- Cl diffusion along the coincidence interface of Mo(110) with bcc Ta(110), matched at 9:8 surface cells, rotated by 19.5°, Ta strained by 1.1% and 1.1%: DFT (PBEsol) (remark: the same calculation in r2SCAN missed its lab check; an idealized interface; metastable, as the host can rebuild around the defect; an atom of the conductor has entered the other material) Cl_Mo–V_Mo pair migration barrier along [-111] 4.98 eV, Cl_Mo–V_Mo pair migration barrier along [1-12] 4.98 eV